First-principles data

Calculations on the (011) surface plane of KAgMgSnO4 in No. 14 with r2SCAN+rVV10 yield a surface energy of 1.05 J m-2.
Calculations on the (10-14) surface plane of Zn4Ta2O9 in No. 165 with r²SCAN yield a surface energy of 1.04 J m-2.
With r²SCAN, we obtain for the (110) surface plane of InAs3O9 in No. 9 (remark: may be polar) a surface energy of 0.79 J m-2.
Calculations on the (112) surface plane of HfZrOs2Ir2Al2 in No. 115 with r²SCAN yield a surface energy of 2.57 J m-2.
Calculations on the (20-21) surface plane of Zr4Mn3Fe3Si2 in No. 187 with r²SCAN yield a surface energy of 2.11 J m-2.
Calculations on the (01-15) surface plane of TaW2Mo2 in No. 166 with r²SCAN yield a surface energy of 3.22 J m-2.
Calculations on the (112) surface of MoB in I41/amd with r²SCAN yield a surface energy of 2.72 J m-2.
Calculations on the (10-11) surface plane of B14As3P11 in No. 156 with r2SCAN+rVV10 (remark: may be polar) yield a surface energy of 1.88 J m-2.
With r2SCAN+rVV10, we obtain for the (310) surface of Tl2InSe3 in Ibam a surface energy of 0.31 J m-2.
With r²SCAN, we obtain for the (10-11) surface plane of Bi3Zn2Ta3O14 in No. 166 a surface energy of 0.84 J m-2.
With r²SCAN, we obtain for the (11-20) surface of PaTc3B2 in P6/mmm a surface energy of 2.00 J m-2.
With r²SCAN, we obtain for the (011) surface plane of CuAlMo2O8 in No. 2 a surface energy of 0.27 J m-2.
Calculations on the (10-11) surface of Ti9Mo6N14 in P63/mcm with r²SCAN yield a surface energy of 2.33 J m-2.
Calculations on the (221) surface plane of CsCl-type ScPd with r²SCAN yield a surface energy of 1.45 J m-2.
With r²SCAN, we obtain for the (0001) surface of KZr3O2N2 in R3m a surface energy of 0.35 J m-2.
Calculations on the (01-15) surface plane of Ir8As8Te3Se5 in No. 146 with r2SCAN+rVV10 (remark: may be polar) yield a surface energy of 1.75 J m-2.